DFT results

Q: What does r²SCAN give for Bi2 Hf1 Nb1 (P2$_{1}$/m, monoclinic)?
A: The smallest principal value of the phonon-limited resistivity tensor at 300 K is 11.64 μΩ cm.

Q: What does GGA-PBEsol give for CrB2 (R-3m)?
A: The smallest principal value of the phonon-limited resistivity tensor at 300 K is 7.33 μΩ cm, the maximum-to-minimum directional resistivity ratio is 2.03, the phonon-limited electrical resistivity at 77 K from the Ziman formula is 0.47 μΩ cm, the phonon-limited (1/ρ)(dρ/dT) at T = 300 K is 0.473 % per K, the electron momentum relaxation time at 300 K (Drude model) is 20.4 fs and the ħω_p (PBEsol) is 4.65 eV.

Task: estimate the GGA-PBEsol result for Cu3InS4 (I-42m).
Answer: smallest principal value of the phonon-limited resistivity tensor at 300 K 23.24 μΩ cm, maximum-to-minimum directional resistivity ratio 1.27, phonon-limited electrical resistivity at 77 K from the Ziman formula 4.28 μΩ cm, phonon-limited (1/ρ)(dρ/dT) at T = 300 K 0.375 % per K, electron momentum relaxation time at 300 K (Drude model) 13.0 fs and ħω_p (PBEsol) 3.73 eV

Task: estimate the GGA-PBEsol result for CsCl-type NiAl.
Answer: smallest principal value of the phonon-limited resistivity tensor at 300 K 5.55 μΩ cm, maximum-to-minimum directional resistivity ratio 1.00, phonon-limited electrical resistivity at 77 K from the Ziman formula 0.79 μΩ cm, phonon-limited (1/ρ)(dρ/dT) at T = 300 K 0.371 % per K, electron momentum relaxation time at 300 K (Drude model) 16.9 fs and ħω_p (PBEsol) 7.23 eV

Task: estimate the r²SCAN result for B2 C2 Hf3 (R$\bar{3}$m, rhombohedral).
Answer: smallest principal value of the phonon-limited resistivity tensor at 300 K 12.74 μΩ cm, maximum-to-minimum directional resistivity ratio 1.12, phonon contribution to the resistivity at 77 K (Ziman formula, r2SCAN meta-GGA) 1.12 μΩ cm, phonon-limited (1/ρ)(dρ/dT) at T = 300 K from r2SCAN 0.502 % per K, electron transport lifetime τ$_{tr}$ at 300 K (Drude model, r2SCAN) 20.0 fs and plasma energy ħω_p (r2SCAN) 4.23 eV

Task: estimate the r²SCAN result for In2 Ni3 Sn1 (P6/mmm, hexagonal).
Answer: smallest principal value of the phonon-limited resistivity tensor at 300 K 4.70 μΩ cm, maximum-to-minimum directional resistivity ratio 4.08, phonon contribution to the resistivity at 77 K (Ziman formula, r2SCAN meta-GGA) 1.50 μΩ cm, phonon-limited (1/ρ)(dρ/dT) at T = 300 K from r2SCAN 0.360 % per K, electron transport lifetime τ$_{tr}$ at 300 K (Drude model, r2SCAN) 19.8 fs and plasma energy ħω_p (r2SCAN) 5.11 eV

Task: estimate the GGA-PBEsol result for Fe4 Mn1 Sc1 (F$\bar{4}$3m, cubic).
Answer: smallest principal value of the phonon-limited resistivity tensor at 300 K 17.97 μΩ cm, average phonon-limited current spin polarization 0.00 %, magnitude of the mean spin polarization P of the phonon-limited conductivity 0.00 % and largest phonon-limited transport spin polarisation along any direction 0.00 %

Q: What does GGA-PBEsol give for Cr3 Te5 (Pm$\bar{3}$m, cubic)?
A: The smallest principal value of the phonon-limited resistivity tensor at 300 K is 14.73 μΩ cm.

Q: What does r²SCAN give for C1 Ca1 Sc1 (R3m, rhombohedral) (spin-orbit: if heavy)?
A: The smallest principal value of the phonon-limited resistivity tensor at 300 K is 19.12 μΩ cm, the maximum-to-minimum directional resistivity ratio is 5.54, the electrical resistivity due to phonon scattering at 77 K in the Ziman approximation, using r2SCAN with any correction for spin-orbit interaction is 2.49 μΩ cm, the r2SCAN phonon-limited temperature coefficient of resistivity α at 300 K with any correction for spin-orbit coupling is 0.414 % per K, the τ$_{Drude}$ (300 K, r2SCAN, SOC-corrected where applicable) is 28.4 fs and the plasma frequency ω$_{p}$ (r²SCAN, with any spin-orbit correction) is 2.56 eV.

Task: estimate the GGA-PBEsol result for Ag1 Hf1 Ir2 Mg2 (P4/mmm, tetragonal).
Answer: smallest principal value of the phonon-limited resistivity tensor at 300 K 4.97 μΩ cm, maximum-to-minimum directional resistivity ratio 2.99, phonon-limited electrical resistivity at 77 K from the Ziman formula 1.66 μΩ cm, phonon-limited (1/ρ)(dρ/dT) at T = 300 K 0.355 % per K, electron momentum relaxation time at 300 K (Drude model) 23.9 fs and ħω_p (PBEsol) 4.79 eV

Task: estimate the GGA-PBEsol result for zeta-V$_{4}$C$_{3}$.
Answer: smallest principal value of the phonon-limited resistivity tensor at 300 K 24.29 μΩ cm, maximum-to-minimum directional resistivity ratio 2.10, phonon-limited electrical resistivity at 77 K from the Ziman formula 1.51 μΩ cm, phonon-limited (1/ρ)(dρ/dT) at T = 300 K 0.470 % per K, electron momentum relaxation time at 300 K (Drude model) 16.9 fs and ħω_p (PBEsol) 3.14 eV

Q: What does r²SCAN give for C2 Ca2 Re1 (Pnma, orthorhombic)?
A: The smallest principal value of the phonon-limited resistivity tensor at 300 K is 17.03 μΩ cm, the maximum-to-minimum directional resistivity ratio is 111.31, the phonon contribution to the resistivity at 77 K (Ziman formula, r2SCAN meta-GGA) is 6.03 μΩ cm, the phonon-limited (1/ρ)(dρ/dT) at T = 300 K from r2SCAN is 0.422 % per K, the electron transport lifetime τ$_{tr}$ at 300 K (Drude model, r2SCAN) is 42.7 fs and the plasma energy ħω_p (r2SCAN) is 1.51 eV.

Task: estimate the GGA-PBEsol result for Al2 Ni1 Ru1 (P4/mmm, tetragonal).
Answer: smallest principal value of the phonon-limited resistivity tensor at 300 K 4.11 μΩ cm, maximum-to-minimum directional resistivity ratio 1.24, phonon-limited electrical resistivity at 77 K from the Ziman formula 0.42 μΩ cm, phonon-limited (1/ρ)(dρ/dT) at T = 300 K 0.400 % per K, electron momentum relaxation time at 300 K (Drude model) 48.8 fs and ħω_p (PBEsol) 4.78 eV

Q: What does GGA-PBEsol give for Al3 Fe3 Mn2 (Cmmm, orthorhombic)?
A: The smallest principal value of the phonon-limited resistivity tensor at 300 K is 34.70 μΩ cm, the average phonon-limited current spin polarization is 49 %, the magnitude of the mean spin polarization P of the phonon-limited conductivity is 49 % and the largest phonon-limited transport spin polarisation along any direction is 68 %.

Task: estimate the GGA-PBEsol result for Fe1 Rh2 Sc1 (P4/mmm, tetragonal).
Answer: smallest principal value of the phonon-limited resistivity tensor at 300 K 15.35 μΩ cm, magnitude of the mean spin polarization P of the phonon-limited conductivity 0.00 % and largest phonon-limited transport spin polarisation along any direction 0.00 %